Q: What does r2SCAN give for Ti3O [P6/mmm, no. 191]?
A: The ΔE_f is -1.49 eV per atom.

Q: What does r2SCAN give for Ir11Pt2CdSn12Bi2 [P-3m1, no. 164]?
A: The volume is 20.4 Å³ per atom.

Task: estimate the r2SCANh result for Ca16La7ZnSb8O48 [P1, no. 1].
Answer: theoretical band gap 1.23 eV

Q: What does r2SCAN give for ZrSnO3 [P21/c, no. 14]?
A: The theoretical density is 5.99 g cm⁻³ and the cohesion energy is 6.26 eV per atom.

Q: What does r2SCAN+rVV10 give for Ca3Mg2As2Te2 [P-3m1, no. 164]?
A: The volume is 27.1 Å³ per atom.

Q: What does r2SCAN+rVV10 give for K2Ca7 [Cmcm]?
A: The ΔE_f is 0.03 eV per atom.

Task: estimate the r2SCAN result for La4Ru12Rh3As49 [R-3].
Answer: theoretical density 7.55 g cm⁻³, energy above the convex hull of competing phases 28 meV per atom and cohesion energy 4.20 eV per atom

Task: estimate the r2SCAN+rVV10, against HSE06's band edges result for interstitial H in TlTbS2 [R-3m] (remark: 4f levels left out).
Answer: position of the defect's donor level below E_CBM 1.29 eV, acceptor CTL w.r.t. VBM 0.83 eV and trap depth of the deepest defect level, relative to the nearest band edge 0.83 eV

Task: estimate the r2SCAN result for Ta6NiRh (210) [Pm-3, no. 200] (NSP calculation).
Answer: specific surface energy 2.98 J m-2

Task: estimate the PBEsol result for LiHfAl2 [Fm-3m, no. 225].
Answer: theoretical density 5.79 g cm⁻³, energy above the convex hull of competing phases 232 meV per atom and density of states at the Fermi level 0.66 per eV per atom

Task: estimate the r2SCAN+rVV10 result for Ga5As3S3 (010) [Pmm2, no. 25].
Answer: specific surface energy 0.70 J m-2

Q: What does r2SCAN+rVV10 give for Hg3CrO6 [R3m, no. 160]?
A: The theoretical density is 8.23 g cm⁻³ and the cohesion energy is 3.28 eV per atom.

Task: estimate the r2SCAN+rVV10 result for Cs2HfI4Br2 [P42/mnm, no. 136].
Answer: bulk elastic modulus 14 GPa

Task: estimate the r2SCAN result for Hf4AsN4Te [P2/c, no. 13].
Answer: theoretical density 10.26 g cm⁻³, cohesion energy 6.56 eV per atom and density of states at the Fermi level 0.12 per eV per atom

Task: estimate the r2SCAN result for TiBi2 [Fddd, no. 70].
Answer: volume 24.3 Å³ per atom

Q: What does r2SCAN give for Rb2NiSe2 [Immm, no. 71]?
A: The ΔE_f is -0.94 eV per atom.

Q: What does r2SCAN+U give for LiCa6Co(SeO3)8 [I-4, no. 82]?
A: The shear modulus is 15 GPa and the modulus of elasticity is 40 GPa.

Q: What does r2SCAN give for ZrNbSe [P4/nmm, no. 129]?
A: The theoretical density is 7.01 g cm⁻³, the cohesion energy is 5.83 eV per atom and the density of states at the Fermi level is 0.577 per eV per atom.

Task: estimate the r2SCAN, against HSE06's band edges result for a Mn-for-Sn substitution (Mn(Sn)) in Ruddlesden-Popper Ba2SnO4 [I4/mmm, no. 139].
Answer: position of the defect's donor level below E_CBM 3.53 eV, acceptor CTL w.r.t. VBM 2.83 eV and Mn defect level depth (deepest level) 1.54 eV

Q: What does RPA, on RPBE's structures give for Pd7SbAs2 (001) [I4/mmm, no. 139]?
A: The RPA adsorption energy of OH is 0.67 eV, the oxygen adsorption energy in the random phase approximation is 1.51 eV and the RPA adsorption energy of O relative to that of OH is 0.84 eV.

Q: What does r2SCAN+rVV10, harmonic give for Ag3VS4 [I-42m]?
A: The minimum optical phonon frequency at q = 0 (r2SCAN, imaginary given as negative) is 16 cm⁻¹, the frequency of the top phonon branch at Γ at the r2SCAN level, ignoring LO-TO splitting is 445 cm⁻¹, the min. cell-doubling phonon freq. (r2SCAN, imaginary as negative) is 3 cm⁻¹, the phonon ω_min (r2SCAN, negative if imaginary, else 0) is 0 cm⁻¹, the maximum phonon frequency (r2SCAN) is 481 cm⁻¹ and the mean vibrational frequency from the r²SCAN functional is 184 cm⁻¹.

Task: estimate the r2SCAN result for Na9Li3BiNb3O16 (12-32) [R3m, no. 160] (remark: may be polar).
Answer: specific surface energy 0.82 J m-2

Q: What does r2SCAN give for Na4MgAl2GeO8 [Pc, no. 7]?
A: The volume is 12.8 Å³ per atom.

Task: estimate the r2SCAN result for Zr3O3N2 (112) [P-1, no. 2].
Answer: specific surface energy 1.14 J m-2

Task: estimate the r2SCAN result for LaScPd [Amm2, no. 38] (NSP calculation).
Answer: theoretical density 6.44 g cm⁻³, cohesion energy 4.56 eV per atom and density of states at the Fermi level 1.087 per eV per atom

Task: estimate the r2SCAN result for Fe2ZrGa [Fm-3m, no. 225] (remark: the magnetic order is undecided).
Answer: maximum on-site magnetic moment 2.80 μB, J_s 0.92 T, absolute value of the spin polarization at E_F 44 % and energy of the lowest non-ferromagnetic order relative to the ferromagnetic state 1 meV per magnetic atom

Q: What does r2SCAN give for LiZnAlTeO6 [Pna21]?
A: The theoretical band gap is 2.77 eV.

Q: What does r2SCAN give for ScNbCoAl3 (10-11) [P63mc, no. 186]?
A: The specific surface energy is 1.90 J m-2.

Q: What does PBEsol give for Rb5Al4Si4 [Cmmm, no. 65]?
A: The volume is 39.6 Å³ per atom.

Task: estimate the r2SCAN result for Ge3B7As3N7 (0001) [P-3, no. 147].
Answer: ionisation energy 5.61 eV

Task: estimate the r2SCAN+rVV10 result for NaPa3O8 (0001) [R-3m, no. 166].
Answer: ionisation energy 3.61 eV

Task: estimate the r2SCAN+U+rVV10 result for Cu4(SeO3)(SeO4)3 [Pm, no. 6].
Answer: theoretical density 4.69 g cm⁻³